First-principles data

r2SCAN+rVV10 gives a polar Pca2_1 Hf0.5Zr0.5O2(001) slab between the O faces of two RuO2(100) electrodes shorted together (8 cation planes thick, ordered alloy, rutile RuO2 strained to fit the film, abrupt single-domain model, polarization counted from cubic fluorite, with 1/2 O added and 1/2 H added for each outermost cation at its top interface, polarized toward the top interface, at the interface that the polarization points toward) (remark: not checked against measurements; the film reconstructed here) a density of atomic contacts across the interface between film-side O and electrode-side Ru of 7.6 per nm², a min. contact length (film O to electrode Ru) of 1.85 Å, an avg. contact length, film O to electrode Ru of 2.00 Å, a density of atomic contacts across the interface between film-side Hf and electrode-side O of 3.8 per nm², a min. contact length (film Hf to electrode O) of 2.10 Å and an avg. contact length, film Hf to electrode O of 2.26 Å.